First-principles data

- HCOOH* → CHOH* + O* on Ru(0001) with 0.6 p-cymene molecules per nm² preadsorbed, 1.59 nm² cell, cymene: p-cymene: rev-vdW-DF2 (remark: this method missed its lab check on clean surfaces' barriers; the clean surface's cell may differ in width) ΔEa,app (covered − clean), with gas-phase reference states -0.03 eV
- surface step RhCl3* + B* → RhCl2* + BCl* on an Rh(111) slab carrying 23.8 preadsorbed B atoms per nm², surface cell area 1.01 nm²: r2SCAN+rVV10//rev-vdW-DF2 (remark: the same calculation in rev-vdW-DF2 missed its lab check on clean surfaces' barriers; the layer has a lower arrangement that the search missed; the barrier may be too high, as the path starts above the reactants' lowest state; the surface itself rearranges; the layer rearranges into a lower form than its reference; the slab's lower magnetic state isn't used; the clean surface's value is doubtful) ΔEa,app (covered − clean), with gas-phase reference states -0.05 eV
- reaction Ir(CH2CHCHCH2)(Cp)* → Ir(CH2CHCCH2)(Cp)* + H* on Ir(211) precovered with 7.7 O per nm², surface cell area 1.82 nm²: r2SCAN+rVV10//rev-vdW-DF2 (remark: the same calculation in rev-vdW-DF2 missed its lab check on clean surfaces' barriers; the barrier may be too high, as the path starts above the reactants' lowest state; the clean surface was searched harder than the layer; it binds differently on the clean surface) ΔEa,app (covered − clean), with gas-phase reference states 3.18 eV
- the reaction NH3* → NH2* + H* on Mo(110) precovered with 1.7 acac per nm², 1.75 nm² cell, acac: acetylacetonate: optB88-vdW//rev-vdW-DF2 (remark: the same calculation in rev-vdW-DF2 missed its lab check on clean surfaces' barriers; the search may have missed a lower arrangement of the layer; the clean surface's cell may differ in width) ΔEa,app (covered − clean), with gas-phase reference states 0.21 eV